According to DFT (r2SCAN), SrRuIrAs2 (I-4m2) has a 4p-projected electron count per As site in the occupied bands of 3.7 and an arsenic 4p band centre (filled states only, Fermi level at zero) of -4.64 eV.